Simulation summary

At the PET-OMat-S (machine-learned potential) level, In3GaAl4 (space group Pm) shows a ΔEf of 0.12 eV atom⁻¹.

At the SevenNet-l3i5 (machine-learned potential) level, Ta5NbHgSn (space group Pmm2) shows a ΔEf of 0.05 eV atom⁻¹.